Calculated properties

Formula  Symmetry  Functional  Orientationally averaged effective hole mass (harmonic average) [m0]
CaO8SrW2  I-4, no. 82  GAM  2.666